Calculated properties

r2SCAN predicts that TiSi3C4 [R3m] (at 16 GPa) has a change in volume of -6.535 %.

LAK predicts that NaCaCoH6 [F-43m] has an energy of formation of -0.5 eV per atom.

r2SCAN predicts that trigonal KLiZnO2 [P3m1] has a mean electron mass of 0.34 electron masses.

PET-OMAD-S (machine-learned potential) gives orthorhombic Rb3AuI2 [Immm] a lowest optical phonon at the zone centre (negative if imaginary) of 30.38 cm⁻¹.

r²SCAN+rVV10 predicts that tetragonal HfZr2Zn3 [P4/mmm] has a density of states within about 0.2 eV of the Fermi level of 0.213 states/eV per atom.

r²SCAN+SOC predicts that hexagonal YAlSi [P-62m] has a density of states within about 0.2 eV of the Fermi level of 0.302 states/eV per atom.

PBEsol gives tetragonal Ag2CdSe4 [I4_1/a] (external pressure of 6 GPa) (remark: without LO-TO splitting) a top optical phonon of 236 cm⁻¹.

r2SCAN gives monoclinic AlGa3GeO8 [Cm] a lowest optical phonon at the zone centre (negative if imaginary) of 113.7 cm⁻¹, a mean electronic relative permittivity of 3.466 and a long-wavelength refractive index (mean over directions) of 1.862.